Computed values

We ran HSE06 on Bi3Se4Br (C2/m) and found that its theoretical smallest valence-to-conduction band separation at the same k-point is 1.60 eV.
When LiScO2 (lithium scandium oxide) (R-3m, no. 166) (carriers: electrons) is calculated with a model fitted to full electron-phonon transport (PBEsol, on bands fitted to HSE06's), the n-type PF_max (averaged over directions, model fitted to full electron-phonon matrix elements) is 17 μW/(cm K²).
When Cs2SnP2 (Ibam, no. 72) is calculated with HSE06, the theoretical band gap is 2.09 eV.
When Tb5AsSe5 (C2/m, no. 12) is calculated with r²SCAN, the formation enthalpy is -2.13 eV/atom.
We ran r²SCAN on BaSb (P-62m, no. 189) and found that its formation enthalpy is -1.23 eV/atom.
When Al2SiSe (I-42d, no. 122) is calculated with r²SCAN, the r2SCAN Boltzmann-transport lattice thermal conductivity κl along the best-conducting direction at 300 K is 18.44 W/m·K.
When MgV4O10 (Amm2, no. 38) is calculated with r²SCAN+U, with HSE06's ε∞, the static εr is 10.7.
When Ni3In4 (C2/m) is calculated with r²SCAN, the rms electron velocity at the Fermi level is 6.43 10⁵ m/s, the plasma frequency for light polarized along a is 5.10 eV, the ωp,b is 6.31 eV and the plasma frequency ωp along c is 4.83 eV.
When CaZn2 (P6_3/mmc, no. 194) is calculated with r²SCAN, the bandwidth of hyperbolic dispersion is 0.00 eV, the C* (CIE L*C*h) is 2, the L* is 86, the a* value is 1, the b* value is -2 and the minimum plasma energy over polarizations is 4.57 eV.
We ran strained cells' stresses (r²SCAN+rVV10) on chalcopyrite zinc germanium diphosphide and found that its longitudinal elastic stiffness given to AMSET is 161 GPa.
We ran r²SCAN+rVV10 on Cs3Nb2Cl9 (P6_3/mmc, no. 194) and found that its atomic volume is 28.9 Å3/atom.
We ran r²SCAN+rVV10 on RbNaS (P4/nmm, no. 129) and found that its density ρ is 2.86 g/cc, its decomposition energy ΔEd (compound minus competing phases) is -48 meV atom⁻¹ and its energy of cohesion is 2.98 eV/atom.
We ran r²SCAN on YPd4 (P4/m, no. 83) and found that its elastic shear modulus is 50 GPa and its E is 134 GPa.
When RbCu3Se2 (P-3m1, no. 164) is calculated with HSE06, the atomic volume is 29.0 Å3/atom.
When Hf3ZrN4 (P-6m2) is calculated with r²SCAN, the magnetization M is 0.00 Bohr magnetons per atom.
We ran the bands' velocities (r²SCAN, with PBEsol's spin-orbit correction) on Ta2CrB2 (P4/mbm, no. 127) and found that its r²SCAN intraband plasma frequency with spin-orbit coupling correction, if any is 2.25 eV.
We ran Boltzmann equation in r²SCAN+D4 on SiTe (Pnma) (remark: without scattering by electrons) and found that its average lattice thermal conductivity at 300 K from the Boltzmann transport equation with r2SCAN is 3.59 W/m·K, its κ_lat along the lowest-conductivity axis (T = 300 K, BTE, r²SCAN) is 0.78 W/m·K and its ratio of maximum to minimum directional lattice thermal conductivity at 300 K from the Boltzmann transport equation with the r2SCAN functional is 10.20.
We ran r²SCAN on Sc5Se6 (C2/m, no. 12) and found that its bulk modulus K is 74 GPa.
When YMoO3 (Pnma, no. 62) (temperature: 300, mass of: Y, mass: 138.9) is calculated with Boltzmann equation in the hybrid HSE06, with Y's mass set to 138.9 (remark: without scattering by spins), the κL along b at 300 K (BTE, HSE06, one element's mass modified) is 2.36 W/m·K and the HSE06 phonon thermal conductivity in the c direction at 300 K from the Boltzmann transport equation with the mass of one atomic species changed is 1.96 W/m·K.
We ran G₀W₀@r²SCAN on K2Nb3Cl9 (C2/m, no. 12) and found that its electron energy at the onset of rapid impact ionization from G0W0 is 6.28 eV, its theoretical G0W0 quasiparticle gap used in the ionisation rate calculation is 2.52 eV, its G0W0 onset energy for rapid impact ionization by hot holes is 6.0 eV and its G0W0 quasiparticle lifetime of electrons 15 eV above the conduction band minimum is 0.93 fs.
When Ag2InBS4 (I-4) is calculated with r²SCAN, the elastic shear modulus is 18 GPa and the E is 49 GPa.
When ErFe4Al8 (I4/mmm, no. 139) is calculated with r²SCAN, the atomic volume is 14.5 Å3/atom.
When Mg3MnO4 (Cmmm) is calculated with r²SCAN+U, the elastic shear modulus is 112 GPa and the E is 274 GPa.
When Sc5Sb4Se (Immm, no. 71) is calculated with r²SCAN+rVV10, the formation enthalpy is -1.27 eV/atom.
When GeSi2O6 (C2/c) is calculated with HSE06, the magnetization M is 0.00 Bohr magnetons per atom.
We ran Boltzmann equation in the hybrid HSE06 on Hg2SnSiP4 (I-4) (temperature: 300) and found that its average κL at 300 K (HSE06, BTE) is 2.94 W/m·K, its LTC in the most thermally resistive direction at 300 K from the phonon Boltzmann equation at the HSE06 level is 2.68 W/m·K, its lattice thermal conductivity anisotropy ratio κ_max/κ_min at 300 K (BTE, HSE06) is 1.15, its mean relative phonon linewidth at 300 K (BTE, HSE06) is 1.14 % and its HSE06 BTE fraction of phonon thermal conductivity arising from intermode tunneling at 300 K is 1.74 %.
We ran r²SCAN, with independent particles on La3ZnO (Cmcm, no. 63) and found that its film k at 365 nm is 1.76 and its n (film, λ = 365 nm) is 1.32.
We ran PBEsol on SrPd2Ge2 (I4/mmm, no. 139) and found that its e-ph-limited resistivity at 300 K, minimised over current direction is 23.40 μΩ-cm, its maximum-to-minimum directional resistivity ratio is 1.46, its electron-phonon resistivity at 77 K in the Ziman approximation is 6.24 μΩ-cm, its relative temperature coefficient of the electron-phonon resistivity, d(ln ρ)/dT, at 300 K is 0.345 % per K, its electron momentum relaxation time at 300 K (Drude model) is 5.7 fs and its ħω_p (PBEsol) is 5.38 eV.
When the (111) facet of Al (aluminium) is calculated with r²SCAN, the workfunction is 4.09 eV. Experiment gives it a work function of 4.24 eV ((111) face, clean surface).
When Sc5GeTe5 (C2/m, no. 12) is calculated with vdW-DF3-opt2, the density ρ is 5.45 g/cc, the decomposition energy ΔEd (compound minus competing phases) is 17 meV atom⁻¹ and the density of states at the Fermi energy is 0.27 per eV per atom.
We ran r²SCAN on Tb4RhIn (F-43m, no. 216) and found that its bulk modulus K is 65 GPa.
When KCa2LaF8 (I4/mmm, no. 139) is calculated with r²SCAN, the r2SCAN Boltzmann-transport lattice thermal conductivity κl along the best-conducting direction at 300 K is 3.04 W/m·K.